When a Fe dopant on a Mg site in ordered Mg₀.₅Zn₀.₅Se in P4̄m2, No. 115 (chemically ordered alloy) is calculated with r2SCAN+rVV10, the Q_Bader(Fe), q = +1 is 1.14 e, the Q_Bader(Fe), q = 0 is 0.98 e and the Q_Bader(Fe), q = -1 is 0.63 e. We ran r2SCAN meta-GGA on a Fe dopant on a Pb site in orthorhombic O₃PbZr (4-fold oxygen-coordinated 4g site, mean bond distance 2.50 Å) and found that its Q_Bader(Fe), q = +3 is 1.64 e, its Q_Bader(Fe), q = +2 is 1.70 e, its Q_Bader(Fe), q = +1 is 1.51 e, its Q_Bader(Fe), q = 0 is 1.32 e, its Q_Bader(Fe), q = -1 is 0.93 e and its Q_Bader(Fe), q = -2 is 0.57 e. We ran r2SCAN+rVV10 on a top Fe atom (originally bonded to 5 F) carrying 3 Cl (the surface has 3 F fewer) on 5-coordinated surface site of FeF₃ (011̄2) (periodic surface cell, 1.33 nm² in area) (remark: a state may be metastable) and found that its Bader charge on Fe is 1.72 e, its total Bader charge on the ligands is -1.46 e, its Fe atom outward displacement is 2.52 Å, its shortest surface bond of the Fe atom is 1.91 Å and its no. of Fe-surface bonds left is 2.